Rh$_{2}$Nb$_{2}$B$_{3}$ [Cm] by DFT (r2SCAN) → volume 11.3 A^3/atom